Calculated properties

## FeTaTe3 (P21/m), spins ferromagnetic
LDA results
theoretical VBM–CBM gap: 0.00 eV